{"compound": "Br8Cs3Cu2Tl", "space_group": "P-3m1, trigonal", "method": "r2SCAN+rVV10", "energy offset between the first and second valence bands [eV]": 0.00}
{"compound": "C22H40N4", "space_group": "P-1, triclinic", "method": "r2SCAN+rVV10", "energy offset between the first and second valence bands [eV]": 0.27}
{"compound": "Li3Nb7O19", "space_group": "P63/m, hexagonal", "method": "r²SCAN", "energy offset between the first and second valence bands [eV]": 0.00}
{"compound": "Ag2Cl3N", "space_group": "C2/m, monoclinic", "method": "r2SCAN+rVV10", "energy offset between the first and second valence bands [eV]": 0.07}
{"compound": "F5K2Sb", "space_group": "Cmcm, orthorhombic", "method": "r²SCAN", "energy offset between the first and second valence bands [eV]": 0.08}
{"compound": "LiSH·H2O", "space_group": "C2/m", "method": "r2SCAN+rVV10", "energy offset between the first and second valence bands [eV]": 0.00}
{"compound": "H6N2Se4Zn", "space_group": "P21, monoclinic", "method": "r2SCAN+rVV10", "energy offset between the first and second valence bands [eV]": 0.00}
{"compound": "Tl4TeCl2", "space_group": "I-42d", "method": "r2SCAN+rVV10", "energy offset between the first and second valence bands [eV]": 0.00}
{"compound": "AgLi2S4V", "space_group": "P-42m, tetragonal", "method": "r2SCAN+rVV10", "energy offset between the first and second valence bands [eV]": 0.00}
{"compound": "PaRbSe4Tl2", "space_group": "P2/m, monoclinic", "method": "r2SCAN+rVV10", "energy offset between the first and second valence bands [eV]": 0.81}
{"compound": "Ba6BiPSb2", "space_group": "P21/c, monoclinic", "method": "r2SCAN+rVV10", "energy offset between the first and second valence bands [eV]": 0.00}
{"compound": "Br4K", "space_group": "P-1, triclinic", "method": "r2SCAN+rVV10", "energy offset between the first and second valence bands [eV]": 0.01}
{"compound": "Ba4SrS5", "space_group": "Immm", "method": "r2SCAN+rVV10", "energy offset between the first and second valence bands [eV]": 0.00}
{"compound": "Ag2AsF5O", "space_group": "Imm2, orthorhombic", "method": "r²SCAN", "energy offset between the first and second valence bands [eV]": 0.15}
{"compound": "F7K2Pb2Rb", "space_group": "C2/m, monoclinic", "method": "r²SCAN", "energy offset between the first and second valence bands [eV]": 0.51}
{"compound": "K2Se6Sn2Zn", "space_group": "P4/ncc, tetragonal", "method": "r2SCAN+rVV10", "energy offset between the first and second valence bands [eV]": 0.00}
{"compound": "Ac2CN2Se2", "space_group": "C2/m, monoclinic", "method": "r²SCAN", "energy offset between the first and second valence bands [eV]": 0.26}
{"compound": "F6GaKTl2", "space_group": "Fm-3m, cubic", "method": "r²SCAN", "energy offset between the first and second valence bands [eV]": 0.00}
{"compound": "Ra2CdAs2", "space_group": "Cmc21", "method": "r2SCAN+rVV10", "energy offset between the first and second valence bands [eV]": 0.11}
{"compound": "BaLiNdS3", "space_group": "Pnma, orthorhombic", "method": "r2SCAN+rVV10", "energy offset between the first and second valence bands [eV]": 0.00}
{"compound": "Cl3KMg", "space_group": "P4/mbm, tetragonal", "method": "r²SCAN", "energy offset between the first and second valence bands [eV]": 0.00}
{"compound": "Br8K3SnTl3", "space_group": "R-3m, rhombohedral", "method": "r2SCAN+rVV10", "energy offset between the first and second valence bands [eV]": 0.37}
{"compound": "C2H9N4O5P", "space_group": "P-1, triclinic", "method": "r2SCAN+rVV10", "energy offset between the first and second valence bands [eV]": 0.12}
{"compound": "cubic H6K2Si", "method": "r²SCAN", "energy offset between the first and second valence bands [eV]": 1.06}
{"compound": "GeLiNaSe3", "space_group": "Cmcm, orthorhombic", "method": "r2SCAN+rVV10", "energy offset between the first and second valence bands [eV]": 0.18}
{"compound": "beta-B4LaO12Sc3", "space_group": "R32, rhombohedral", "method": "r²SCAN", "energy offset between the first and second valence bands [eV]": 0.10}
{"compound": "K3ScSb2", "space_group": "Ibam", "method": "r2SCAN+rVV10", "energy offset between the first and second valence bands [eV]": 0.51}
{"compound": "Bi2CdO2Se2", "space_group": "P42/nmc", "method": "r²SCAN", "energy offset between the first and second valence bands [eV]": 0.00}
{"compound": "Zr2ON2", "space_group": "C2", "method": "r²SCAN", "energy offset between the first and second valence bands [eV]": 0.03}
{"compound": "RbSbBrF3", "space_group": "P-1", "method": "r²SCAN", "energy offset between the first and second valence bands [eV]": 0.11}
{"compound": "F6LiTa", "space_group": "R-3, rhombohedral", "method": "r²SCAN", "energy offset between the first and second valence bands [eV]": 0.00}
{"compound": "Li5YO4", "space_group": "P2/m", "method": "r²SCAN", "energy offset between the first and second valence bands [eV]": 0.06}